Computed values

reaction Hf(CH3O)(MeCp)2* → Hf(CH3O)(MeCp)* + (MeCp)* on Hf/N-terminated HfN(100) by r2SCAN+rVV10//rev-vdW-DF2 (remark: the same calculation in rev-vdW-DF2 missed its lab check; only an estimate, as no saddle converged) => activation barrier relative to the adsorbed reactant 0.16 eV
N on O's site with added H near the interface of amorphous Al2O3 on amorphous In3GaZn2O8, 2.4 Å into the amorphous In3GaZn2O8 from interface 1 by HSE06 (remark: one site in one model; the passivant doesn't stay bonded at the defect; this method missed its lab check) => isotropic hyperfine coupling constant A_iso of the 14N nucleus with the most spin density, charge state +1 32.8 MHz
tetragonal NbAs in I41md, #109, freestanding 1.73-nm-thick (100)-oriented thin film, thickness of 10 atomic planes by RPBE on rescaled r2SCAN geometries (remark: this method missed its lab check on elements' work functions) => Φ 4.38 eV
zinc blende ZnS in F-43m, #216, Au atom occupying a Zn lattice site, charge -1, atom: S with 3 Zn at 2.28 Å and 1 Au at 2.48 Å, 2.5 Å from the defect by r²SCAN => net Bader charge on S in the ground state -0.85 e, Bader charge difference Δq of S (defective minus pristine crystal) 0.09 e
an extra Y atom in amorphous SiOCN with 11% H, charge +1, mean over cells' lowest sites by r²SCAN (remark: the glass is a bond-switching model) => Bader charge on the Y atom 2.24 e, total magnetic moment 0.0 Bohr magnetons
heavily Pb-doped 4H-SiC (P6_3mc) with 2.78% substitution on the C sublattice (1.3×10²¹ cm⁻³), neutral impurity under periodic boundary conditions, hexagonal-layer site surrounded by 4 Si, site-symmetry group 3m, cell held at the undoped r2SCAN lattice, without spin-orbit coupling by LAK on r2SCAN geometries (remark: not checked against measurements; another form is close in energy, and other methods may prefer it) => calculated mean energy of the second-lowest impurity band in the gap relative to the VBM 1.15 eV, calculated onset of the second-lowest impurity band in the band gap above the VBM 0.93 eV, calculated upper edge of the second-lowest in-gap impurity band relative to the VBM 1.85 eV, band filling of the second-lowest impurity band inside the gap 100 %, Pb site projection of the second-lowest in-gap defect band 32 %, lead-neighbour weight of the 2nd-lowest impurity band in the gap 22 %
clean Si(100)-p(2×2) with buckled dimers, one impact of a neutral 25 eV C atom, at normal incidence, aiming point 0.1 Å from the highest Si atom, line of incidence 0.10 Å from surface Si and 1.82 Å from Si at a depth of 1.4 Å, substrate at 0 K, depths relative to the highest substrate atom, positive into the substrate by r2SCAN molecular dynamics (remark: one trajectory, not a mean) => instantaneous slab kinetic energy (t = 0.4 fs) 0.00 eV, instantaneous slab kinetic energy (t = 3.6 fs) 0.00 eV, instantaneous slab kinetic energy (t = 6.6 fs) 0.01 eV, instantaneous slab kinetic energy (t = 9.6 fs) 0.01 eV, instantaneous slab kinetic energy (t = 13.2 fs) 4.37 eV, instantaneous slab kinetic energy (t = 15.1 fs) 16.72 eV
amorphous SiBCN containing 8 atomic percent hydrogen (modeled as Si28B24N54C8H10), reaction Si-N + CH3OH → Si-OCH3 + H-N of one molecule with one Si-N bond, scission of a representative 1.79 Å bond, with 4 N around the attacked silicon and 3 Si around the leaving nitrogen, whose other bonds lie 114° and 132° from it by r2SCAN on r2SCAN+rVV10 geometries (remark: barely checked against measurements; the glass is a bond-switching model; other bonds change too; this glass's gap and easiest reactions may be those of defects; probably about 0.2 eV too low, to judge by coupled cluster on molecules; the attacked bond doesn't fully break) => saddle-point energy (isolated molecule + pristine glass taken as zero) 3.30 eV, activation energy Ea from the lowest-energy pre-reaction state at the bond 3.55 eV
a shorted capacitor of polar (Pca21) Hf0.5Zr0.5O2 (001) on Ti-ended TiN(111) and under RuAl(110), 8 cation planes thick, ordered alloy, rock-salt TiN and CsCl-type RuAl strained to fit the film, abrupt single-domain model, polarization counted from cubic fluorite by RPBE on r2SCAN+rVV10 geometries (remark: not checked against measurements; such voltages were far off in lab checks, mostly with the wrong sign) => built-in bias from the top-minus-bottom electron barrier difference at zero electric displacement 0.94 V
substitutional Zr on the Ti site in amorphous Ti38B25N37, averaged over sites by PBEsol on r2SCAN geometries (remark: not checked against measurements; a learned potential made the glass; sites were chosen for an easy hop of the host's atom) => attractive interaction energy with a neighbouring Ti vacancy (negative if repulsive) 0.35 eV, hopping barrier to a neighbouring vacant Ti site 0.96 eV, difference in vacancy-mediated diffusion activation energy from Ti self-diffusion, taken as barrier difference less vacancy binding energy -0.63 eV
amorphous gallium zinc oxide with an atomic Ga:Zn ratio of 5:1, Ga atom (bonded to 4 O; 3.25 Å from the defect) at an O vacancy holding one H (charge -1; as H on metal; the missing O was bonded to 3 Ga; nearest metals Ga at 1.6 Å, Ga at 1.7 Å, Ga at 2.2 Å, Ga at 3.2 Å and Ga at 3.3 Å) by HSE06 on r2SCAN geometries (remark: such values missed their lab check; a learned potential made the glass; metals trap two of the electrons; the sign means little, as η is near 1) => ⁷¹Ga quadrupolar coupling constant C_Q -19.5 MHz
amorphous phase of In-Ga-Zn-O with 1:2:1 cation stoichiometry, In atom (bonded to 5 O at 2.05 to 2.28 Å), pristine, quenched model 7 by r2SCAN with semicore states (remark: such values missed their lab check, which had only other elements; a learned potential made the glass) => quadrupole coupling constant C_Q of ¹¹⁵In -95 MHz
low-cristobalite SiO2(101) carrying 4.9 non-geminal silanols per nm², one impact of a neutral 50 eV Ar atom, incident along the normal, aimed at a point 0.1 Å from the highest Si atom, on a line that passes 0.87 Å from O at the top and 1.68 Å from H 0.1 Å above the top, slab at 0 K, at the moment of the greatest force on the projectile by r2SCAN molecular dynamics (remark: one trajectory, not a mean) => F_projectile 36.8 eV/Å, instantaneous distance of the projectile from the nearest silicon atom 1.59 angstrom, depth of the incident particle beneath the highest host atom (negative when above) 0.18 angstrom, projectile KE 11.58 eV
monoclinic Al7BN8 in Cm, #8, C interstitial, ordered alloy by DD-RSH-CAM (remark: a lower state may be missing; this method missed its lab check on levels) => full width at half maximum of the emission band at 300 K for hole capture at charge +1 0.93 eV
single H trapped at an O vacancy in amorphous In–W–O with an In:W cation ratio of 14:1, mean over sites, Fermi level at the conduction band minimum, against ½O2 and ½H2 by DD-PBE0 (remark: a learned potential made the glass; not checked against measurements; single trapped electrons weren't searched, and may be lower in hybrids) => formation energy at charge +1 2.91 eV
thermal ALD of MoSi2 on Si-terminated hexagonal MoSi2(10-11) from MoH2Cp2, then SiH3CH3, doses: 10 Pa for 2 s then 100 Pa for 10 s, with 5 s purges by a mean-field microkinetic model on optB88-vdW//rev-vdW-DF2 (worse than guessing on published processes) (remark: this model missed its lab check; growth from the precursor alone may be false; the model has no sink for the precursor's carbon, so any that stays limits growth; saturation is unsure, as dense layers rebuild the surface; no growth of MoSi2, with solid C favoured; that may be false, as this functional puts deposition too far uphill; not yet steady) => net growth per cycle of molybdenum at a deposition temperature of 300 °C 0.0069 atoms/nm², net growth per cycle of silicon at a deposition temperature of 300 °C 0.0056 atoms/nm²
fluorinated α-Al2O3(0001) with 10.2 F/nm², reaction AlI* + F* + HI(g) → AlI2* + HF(g) at a top Al atom (originally bonded to 3 F and 3 O), rebuilt surface geometry, in-plane cell area 1.37 nm² by HSE06-D3(BJ)//r2SCAN+rVV10 (remark: not checked against measurements; a state may be metastable; the surface has many rebuilt forms, and lower ones may exist) => ligand uptake energy (negative = exothermic) 0.35 eV
hexagonal VN in P-6m2, #187, Pd atom occupying a N lattice site by RPBE on r2SCAN geometries (remark: not checked against measurements) => dissolution energy of Pd with bulk Pd and N2 as reference states 8.83 eV
amorphous indium gallium oxide with an atomic In:Ga ratio of 2:1, O atom (bonded to 2 In and 1 Ga; 2.76 Å from the defect) at an O vacancy holding one H (charge -1; as H on metal; the missing O was bonded to 1 In and 2 Ga; nearest metals In at 1.5 Å, Ga at 2.1 Å, Ga at 2.1 Å, In at 3.2 Å and Ga at 3.4 Å) by LAK on r2SCAN geometries (remark: such values missed their lab check; a learned potential made the glass; the structure isn't a minimum in HSE06; it may ionize in a larger cell; metals trap two of the electrons, and in HSE06 such forms are almost never as stable as charge +1) => ¹⁷O quadrupolar coupling constant C_Q 4.89 MHz
α-GeSe in Pnma, Be on Ge's site, with the pure elements as reservoirs by HSE06 (remark: not checked against measurements) => defect formation energy E^f for a mid-gap Fermi level -0.65 eV, most stable charge state with the Fermi level at midgap 0.00 e, charge-state 0 formation energy (EF at the VB maximum) -0.65 eV
activated complex for nitrogen diffusion into the aluminum-terminated (100) face of NiAl, N coverage 1.5 atoms/nm², between the most stable surface site and the most stable subsurface site up to 2.15 Å deep by rev-vdW-DF2 => lower of the two N vibrational frequencies perpendicular to the path (host atoms fixed) 433 cm-1, frequency ν of the stiffer of the two N vibrations perpendicular to the diffusion path, host held fixed 616 cm-1
wurtzite-type GaN with magnesium substituted on 16.7% and tin on 16.7% of the cation sites, zero stress, one Ga32Mg8Sn8N48 special quasirandom structure (SQS), single-domain by PBEsol (remark: the same calculation in r2SCAN+rVV10 missed its lab check) => piezoelectric strain coefficient d33 4.9 pm/V, piezoelectric strain coefficient d31 -2.4 pm/V, piezoelectric strain coefficient d15 -4.5 pm/V, d33,f with in-plane substrate clamping, along c 3.53 pm/V
gas-phase ion-pair formation e⁻ + InCl2(iPr-amd) → InCl(iPr-amd)⁺ + Cl⁻ + e⁻, iPr-amd: N,N'-diisopropylacetamidinato by r2SCAN-D4//ωB97X-D3(BJ) (remark: not checked against measurements) => thermodynamic threshold (T = 0 K) 6.74 eV
h-BN monolayer, free-standing, with a 21.8° tilt grain boundary of 5- and 7-membered rings with like-atom N-N bonds, and one Cs atom by rev-vdW-DF2 on r2SCAN+rVV10 geometries (remark: not checked against measurements; from below, a trap on the path costs more to leave) => energy barrier for penetration through the sheet from above, measured from the landing site 9.24 eV, out-of-plane diffusion barrier across the sheet from the bottom side, from the landing site 9.23 eV